| Formula | Case | Theory | Remark | Result |
|---|---|---|---|---|
| F-covered Si(111) at 5.2 F atoms/nm², starting from the clean (2×2) reconstruction with adatoms and rest atoms | simulation cell with a 1.53 nm² cross-section parallel to the surface | r²SCAN+rVV10 | a rebuilt layer, which a real surface needn't reach; from a provisional projection | avg. ICOHP (Si–Si back bonds, intact), before modification, surface Si binding 1 added F -4.74 eV; ⟨ICOHP⟩ of intact Si–Si backbonds, after modification, surface Si with 1 added F -4.91 eV |
| initially bare 4H-SiC(11-20), after adsorbing 18.6 Cl per nm² | 1.07 nm² cell | r²SCAN+rVV10 | a rebuilt layer, which a real surface needn't reach; from a provisional projection | average ICOHP of the intact C–Si back bonds before surface modification (lifted surface C bonded to 1 added Cl) -9.28 eV; avg. intact C-Si back-bond ICOHP (after modification, lifted surface C bonded to 1 added Cl) -7.08 eV |